YAl3N4 (space group Cm), conduction electrons
functional: HSE06+SOC
maximum power factor divided by relaxation time at 300 K: 2.2 ×10¹⁰ W/(m K² s)
maximum power factor divided by relaxation time at 600 K: 6.0 ×10¹⁰ W/(m K² s)
maximum power factor divided by relaxation time at 900 K: 11 ×10¹⁰ W/(m K² s)

CdI2-type SnSe2, conduction electrons
functional: HSE06+SOC
maximum power factor divided by relaxation time at 300 K: 17 ×10¹⁰ W/(m K² s)
maximum power factor divided by relaxation time at 600 K: 43 ×10¹⁰ W/(m K² s)
maximum power factor divided by relaxation time at 900 K: 69 ×10¹⁰ W/(m K² s)

andalusite (Al2SiO5), conduction electrons
functional: r2SCAN+SOC
maximum power factor divided by relaxation time at 300 K: 2.8 ×10¹⁰ W/(m K² s)
maximum power factor divided by relaxation time at 600 K: 7.9 ×10¹⁰ W/(m K² s)
maximum power factor divided by relaxation time at 900 K: 14 ×10¹⁰ W/(m K² s)

tetragonal TlSe, conduction electrons
functional: HSE06+SOC
maximum power factor divided by relaxation time at 300 K: 11 ×10¹⁰ W/(m K² s)
maximum power factor divided by relaxation time at 600 K: 34 ×10¹⁰ W/(m K² s)
maximum power factor divided by relaxation time at 900 K: 56 ×10¹⁰ W/(m K² s)

Ti2Pt2GaSb (space group I-42d), conduction electrons
functional: r2SCAN+SOC
remark: The undoped crystal's own electrons and holes change the coefficient by 10 μV/K or more up to 10¹⁹ per cm³ at 900 K, and the second set's often at heavier doping and lower temperature too. Those values hang on the gap, and on giving electrons and holes the same relaxation time. HSE06 gives these bands a gap of 1.34 eV
maximum power factor divided by relaxation time at 300 K: 9.8 ×10¹⁰ W/(m K² s)
maximum power factor divided by relaxation time at 600 K: 23 ×10¹⁰ W/(m K² s)
maximum power factor divided by relaxation time at 900 K: 33 ×10¹⁰ W/(m K² s)

cubic Hf3N4 (space group I-43d), electrons
functional: r2SCAN+SOC
maximum power factor divided by relaxation time at 300 K: 5.1 ×10¹⁰ W/(m K² s)
maximum power factor divided by relaxation time at 600 K: 14 ×10¹⁰ W/(m K² s)
maximum power factor divided by relaxation time at 900 K: 25 ×10¹⁰ W/(m K² s)

CuBe2GaTe4 (space group I-42m), hole transport
functional: r2SCAN+SOC
remark: The undoped crystal's own electrons and holes change the coefficient by 10 μV/K or more up to 10¹⁸ per cm³ at 900 K, and the second set's often at heavier doping and lower temperature too. Those values hang on the gap, and on giving electrons and holes the same relaxation time. r2SCAN usually makes a gap too narrow. HSE06 gives these bands a gap of 1.37 eV
maximum power factor divided by relaxation time at 300 K: 5.4 ×10¹⁰ W/(m K² s)
maximum power factor divided by relaxation time at 600 K: 20 ×10¹⁰ W/(m K² s)
maximum power factor divided by relaxation time at 900 K: 39 ×10¹⁰ W/(m K² s)

ordered Hf0.5Zr0.5GeO4 (space group I-4m2), conduction electrons
functional: r2SCAN+SOC
maximum PF/τ at 300 K with a Seebeck coefficient of at least 100 μV/K in magnitude: 3.0 ×10¹⁰ W/(m K² s)
maximum PF/τ at 600 K with a Seebeck coefficient of at least 100 μV/K in magnitude: 9.1 ×10¹⁰ W/(m K² s)